Q: What does DFT-PBE give for Ba3SrO4 in Pm-3m?
A: The density is 5.596 g/cm³, the mean distance to the nearest neighbour is 2.755 Å, the lattice constant a is 5.509 Å, the mean distance from Ba to its 6 nearest neighbours is 2.755 Å and the mean distance from Sr to its 6 nearest neighbours is 2.755 Å.

Task: estimate the PET-OMat-S (machine-learned potential) result for a neutral missing O atom (V_O) in low quartz (SiO2) (Si-rich limit, 27-atom supercell).
Answer: defect formation energy 1.12 eV

Q: What does PET-MAD-S 1.6 (machine-learned potential) give for the (100) surface of Ti2SiGe in C2/m (6.5 Å film)?
A: The surface energy is 1.03 J/m2.

Task: estimate the DFT-PBEsol result for a neutral missing Sr atom (V_Sr) in strontium aluminum silicide SrAl2Si2 in P-3m1, trigonal (calculated in a cell of 30 atoms).
Answer: density of states within about 0.4 eV of the Fermi level 0.256 states/eV per atom